DFT results

Q: What does N12 give for PbSn₂Cu₃ (#155)?
A: The electronic DOS in a window of about ±0.4 eV centered on the Fermi energy is 0.361 states/eV per atom.

Q: What does PBEsol+DMFT give for CoBiTe (Pmn21)?
A: The largest local d moment surviving at long times in the paramagnet is 0.150 Bohr magnetons, the largest instantaneous d-electron local moment is 1.360 Bohr magnetons and the quasiparticle mass enhancement is 1.365.

Task: estimate the r2SCAN meta-GGA result for ZnSc₂GeO₆ (#146) ([112̄0], [11̄00] shear strain component = +1.8%).
Answer: wavenumber of the lowest-lying optical phonon at the Brillouin zone centre (negative if imaginary) 105.1 cm-1, average high-frequency dielectric constant 4.279 and static refractive index n(0) averaged over directions 2.069

Task: estimate the PET-OMat-S (machine-learned potential) result for Pt₂Ti₃Si (#123).
Answer: B0 167 GPa